F at an O vacancy near the interface of SiO₂ with relaxed Si₀.₂₅Ge₀.₇₅(001), in the amorphous SiO₂, 0.0 Å away from interface 1; TASK (remark: one site in one model; shallow levels aren't counted; its depth differs with its charge); equilibrium charge state with EF = E_VBM of Si₀.₂₅Ge₀.₇₅: 0.00 e; lowest-energy charge state with the Fermi level at the Si₀.₂₅Ge₀.₇₅ CBM: -1 e